zinc-blende SiGe [F-43m], Ni on Si's site, an ordered alloy, charge +1, spin 1/2, about C3v symmetry, nucleus: Ge with 1 Ni at 2.31 Å and 3 Si at 2.41 Å, 2.31 Å from the atom with the most spin by r2SCAN on HSE06 geometries (remark: sensitive to the k-mesh) -> spin-up minus spin-down electron count in the atom's Voronoi cell 0.158 electrons
rutile O2Sn, Ag_{Sn} center, charge -1, spin 1, about D2h symmetry, nucleus: Sn with 6 O at 2.06 to 2.07 Å, 5.86 Å from the atom with the most spin, mean of 12 alike by HSE06 -> spin-up minus spin-down electron count in the atom's Voronoi cell 0.000 electrons
zircon-type HfO4Si, La_{Hf}-Vac_{O} pair, charge -2, spin 1/2, about Cs symmetry, nucleus: Si with 3 O at 1.70 to 1.72 Å, 2.99 Å from the atom with the most spin by HSE06 -> spin-up minus spin-down electron count in the atom's Voronoi cell 0.135 electrons, integrated s spin density inside the atomic PAW sphere 0.009 electrons, Np↑ − Np↓ in the atom's PAW sphere 0.012 electrons, d contribution to the site's PAW-sphere spin magnetisation 0.014 electrons
diamond cubic Si [Fd-3m], vacancy of Si next to interstitial Li, charge +1, spin 1, about C3v symmetry, nucleus: Si with 4 Si at 2.35 to 2.39 Å, 6.68 Å from the atom with the most spin, mean of 3 alike by DD-PBE0 on HSE06 geometries -> spin-up minus spin-down electron count in the atom's Voronoi cell -0.008 electrons
MgO (magnesium oxide), Ag_{Mg} center, charge +2, spin 1/2, about D4h symmetry, nucleus: Mg with 6 O at 2.05 to 2.17 Å, 3.03 Å from the atom with the most spin, mean of 8 alike by HSE06 -> spin-up minus spin-down electron count in the atom's Voronoi cell -0.002 electrons
GaP (gallium phosphide), S_{P}-Vac_{Ga} pair, charge -1, spin 1/2, about Cs symmetry, nucleus: Ga with 4 P at 2.37 to 2.41 Å, 2.37 Å from the atom with the most spin, mean of 2 alike by PBEsol on HSE06 geometries -> spin-up minus spin-down electron count in the atom's Voronoi cell 0.025 electrons
zinc-blende GaAs [F-43m], interstitial Pt, charge +1, spin 1/2, about C1 symmetry, nucleus: Ga with 4 As at 2.41 to 2.75 Å and 1 Pt at 2.49 Å, 2.75 Å from the atom with the most spin by PBEsol on HSE06 geometries -> spin-up minus spin-down electron count in the atom's Voronoi cell 0.011 electrons
monoclinic HfO2 [P21/c], Si on Hf's site next to Zr on Hf's site, charge -1, spin 1/2, about C1 symmetry, nucleus: Si with 3 O at 1.67 to 1.70 Å, part of the defect and with the most spin by HSE06 -> spin-up minus spin-down electron count in the atom's Voronoi cell 0.611 electrons, integrated s spin density inside the atomic PAW sphere 0.186 electrons, Np↑ − Np↓ in the atom's PAW sphere 0.175 electrons, d contribution to the site's PAW-sphere spin magnetisation 0.006 electrons
α-Al2O3 [R-3c], Zn_{Al}-Zr_{Al} pair, charge -1, spin 1/2, about C1 symmetry, nucleus: Zr with 6 O at 1.96 to 2.23 Å, part of the defect and with the most spin by r2SCAN on HSE06 geometries -> spin-up minus spin-down electron count in the atom's Voronoi cell 0.698 electrons
HfZrO4 [Pc], Sc on Hf's site next to Ti on Hf's site, polar orthorhombic phase, Hf and Zr in alternate (001) planes, charge 0, spin 1/2, about C1 symmetry, nucleus: Hf with 7 O at 2.02 to 2.41 Å, 4.68 Å from the atom with the most spin by r2SCAN on HSE06 geometries (remark: a lower, rearranged state exists) -> spin-up minus spin-down electron count in the atom's Voronoi cell 0.001 electrons
O4SiZr [I41/amd], F_{O}-H_{i} pair, charge +1, spin 1/2, about C1 symmetry, nucleus: Zr with 7 O at 2.12 to 2.49 Å and 1 F at 2.35 Å, with the most spin by HSE06 (remark: this charge is never the stable one) -> spin-up minus spin-down electron count in the atom's Voronoi cell 0.729 electrons, integrated s spin density inside the atomic PAW sphere 0.064 electrons, Np↑ − Np↓ in the atom's PAW sphere -0.004 electrons, d contribution to the site's PAW-sphere spin magnetisation 0.583 electrons, f component of the site's PAW-sphere spin magnetisation 0.001 electrons
4H-CSi, Al_{Si}-Mg_{Si} pair, 4H polytype, charge -1, spin 1, on the hexagonal site of Si and the quasi-cubic site of Si, about Cs symmetry, nucleus: Si with 4 C at 1.82 to 1.90 Å, 1.82 Å from the atom with the most spin, mean of 2 alike by r2SCAN on HSE06 geometries -> spin-up minus spin-down electron count in the atom's Voronoi cell 0.003 electrons
wurtzite AlN [P63mc], Mg on Al's site next to Ti on Al's site, charge +1, spin 1/2, about Cs symmetry, nucleus: Ti with 4 N at 1.88 to 1.93 Å, part of the defect, 4.99 Å from the atom with the most spin by HSE06 -> spin-up minus spin-down electron count in the atom's Voronoi cell 0.001 electrons, d contribution to the site's PAW-sphere spin magnetisation 0.001 electrons
monoclinic O2Zr [P21/c], Cl_{O}-Y_{Zr} pair, charge -1, spin 1/2, on the O site with 3 Zr at a mean 2.09 Å, about C1 symmetry, nucleus: Zr with 7 O at 2.00 to 2.34 Å, 3.29 Å from the atom with the most spin by DD-PBE0 on HSE06 geometries -> spin-up minus spin-down electron count in the atom's Voronoi cell 0.018 electrons
β-Ga2O3 [C2/m], Ca on Ga's site next to Ti on Ga's site, charge +1, spin 1/2, on the Ga site with 6 O at a mean 2.00 Å and the Ga site with 6 O at a mean 2.00 Å, about C1 symmetry, nucleus: Ti with 6 O at 1.81 to 2.11 Å, part of the defect, 5.12 Å from the atom with the most spin by HSE06 -> spin-up minus spin-down electron count in the atom's Voronoi cell 0.000 electrons
A-type La2O3, Zn_{La} center, charge -2, spin 1/2, about Cs symmetry, nucleus: La with 7 O at 2.34 to 2.76 Å, 6.16 Å from the atom with the most spin by r2SCAN on HSE06 geometries (remark: this charge is never the stable one) -> spin-up minus spin-down electron count in the atom's Voronoi cell 0.003 electrons
cubic Y2O3 [Ia-3], Al on Y's site, charge -1, spin 1/2, on the Y site with 6 O at a mean 2.28 Å, about C1 symmetry, nucleus: Y with 6 O at 2.22 to 2.47 Å, 3.77 Å from the atom with the most spin by HSE06 -> spin-up minus spin-down electron count in the atom's Voronoi cell 0.185 electrons, integrated s spin density inside the atomic PAW sphere 0.011 electrons, Np↑ − Np↓ in the atom's PAW sphere 0.033 electrons, d contribution to the site's PAW-sphere spin magnetisation 0.079 electrons, f component of the site's PAW-sphere spin magnetisation 0.004 electrons
β-N4Si3 [P63/m], P_{Si}-Ti_{Si} pair, charge 0, spin 1/2, about C1 symmetry, nucleus: Si with 4 N at 1.68 to 1.74 Å, 3.13 Å from the atom with the most spin by HSE06 -> spin-up minus spin-down electron count in the atom's Voronoi cell 0.003 electrons, integrated s spin density inside the atomic PAW sphere 0.002 electrons, Np↑ − Np↓ in the atom's PAW sphere 0.002 electrons
rutile O2Ti [P42/mnm], F_{O}-F_{O} pair, charge 0, spin 1, about C2 symmetry, nucleus: O with 3 Ti at 1.86 to 2.03 Å, 2.03 Å from the atom with the most spin, mean of 2 alike by r2SCAN on HSE06 geometries -> spin-up minus spin-down electron count in the atom's Voronoi cell 0.010 electrons
diamond-cubic Ge [Fd-3m], Fe on Ge's site, at the measured lattice, charge -2, spin 2, about D2d symmetry, nucleus: Ge with 4 Ge at 2.44 to 2.45 Å, 6.18 Å from the atom with the most spin, mean of 8 alike by HSE06 -> spin-up minus spin-down electron count in the atom's Voronoi cell 0.011 electrons, integrated s spin density inside the atomic PAW sphere 0.003 electrons, Np↑ − Np↓ in the atom's PAW sphere 0.004 electrons
alpha-quartz O2Si, C_{Si}-Li_{i} pair, charge 0, spin 1/2, about C1 symmetry, nucleus: Si with 4 O at 1.61 to 1.62 Å, 2.92 Å from the atom with the most spin by r2SCAN on HSE06 geometries -> spin-up minus spin-down electron count in the atom's Voronoi cell 0.014 electrons
diamond (C), Ge_{C}-Vac_{C} pair, charge -1, spin 1/2, about C2h symmetry, nucleus: C with 4 C at 1.53 to 1.56 Å, 1.53 Å from the atom with the most spin, mean of 4 alike by r2SCAN on HSE06 geometries -> spin-up minus spin-down electron count in the atom's Voronoi cell -0.002 electrons
GaN (gallium nitride), F_{N}-Fe_{Ga} pair, charge +2, spin 5/2, about Cs symmetry, nucleus: Fe with 3 N at 1.91 to 1.92 Å and 1 F at 2.10 Å, part of the defect and with the most spin by DD-PBE0 on HSE06 geometries -> spin-up minus spin-down electron count in the atom's Voronoi cell 4.073 electrons